Simulation summary

Q: What does r2SCAN give for Sr2AgAu6Ge (strontium silver gold germanide) (#12)?
A: The 4p orbital population per Ge atom (occupied states) is 3.3 and the Ge 4p-band center vs. E_F (occupied states) is -3.55 eV.

Task: estimate the r2SCAN+rVV10 result for LiIBr5 (#2).
Answer: 5p orbital population per I atom (occupied states) 4.3, occupied I 5p band center relative to the valence band maximum -3.59 eV, 4p orbital population per Br atom (occupied states) 5.3 and occupied Br 4p band center relative to the valence band maximum -1.77 eV